Computed values

Calculations on the gas-phase dissociation SnMe2(CF3) → SnMe2 + CF3 with r²SCAN-D4//ωB97X-D3(BJ) (remark: not checked against measurements) yield a D_0 of 1.69 eV. Calculations on the dissociation of gaseous SiCl2(PH3) into SiCl2 and PH3 with PBE0-D3(BJ)//ωB97X-D3(BJ) (remark: not checked against measurements) yield a D_0 of 0.47 eV. Calculations on the gas-phase dissociation SiMe2Ph → SiMe2 + Ph with ωB97M-V//ωB97X-D3(BJ) (remark: not checked against measurements) yield a D_0 of 3.08 eV. Calculations on the gas-phase dissociation SiH3(NMe2) → SiH2(NMe2) + H with B2GP-PLYP-D3(BJ)//ωB97X-D3(BJ) (remark: not checked against measurements) yield a D_0 of 3.68 eV. Calculations on the dissociation of gaseous SeO(OH) into SeO and OH with CCSD(T)//ωB97X-D3(BJ) (remark: not checked against measurements) yield a D_0 of 2.59 eV. Calculations on the gas-phase dissociation GeCl4(NHMe2) → GeCl4 + HNMe2 with ωB97M-V//ωB97X-D3(BJ) (remark: not checked against measurements) yield a D_0 of 0.33 eV. Calculations on bond breaking in a free PtS molecule to give neutral Pt and S atoms with r²SCAN-D4//ωB97X-D3(BJ) (remark: not checked against measurements; includes a large, rough spin-orbit shift; a ground state's spin is unsure) yield a D_0 of 4.50 eV. With ωB97M-V//ωB97X-D3(BJ), we obtain for the gas-phase dissociation SnCl4(OMe2) → SnCl4 + Me2O (remark: not checked against measurements) a D_0 of 0.40 eV.